{"compound": "Ca2Rh3Ga5", "space_group": "Ibam", "method": "DFT-r2SCAN", "mean Bader basin volume (Ca) [Å³]": 13.4, "mean Bader basin volume (Rh) [Å³]": 21.9, "mean Bader basin volume (Ga) [Å³]": 17.5}
{"compound": "Sr2CaI6", "space_group": "C2/m", "method": "r²SCAN+rVV10", "hole density of states mass [m_e]": 1.1, "effective density of valence states at 300 K [per cm³]": 3e+19, "distance to the next valence band [eV]": 0.23}
{"compound": "6H-perovskite Ba3TiIr2O9", "method": "DFT-r2SCAN", "states at the Fermi level [per eV per atom]": 0.26}
{"compound": "SrLaAgS3", "space_group": "Pnma", "method": "r²SCAN+rVV10 shifted to the HSE06 gap", "refractive index at long wavelengths": 2.39, "electronic permittivity": 5.72, "refractive index at 589 nm": 2.55, "birefringence at long wavelengths": 0.038, "birefringence at 589 nm": 0.052, "onset of direct absorption at 1 per μm [eV]": 2.61}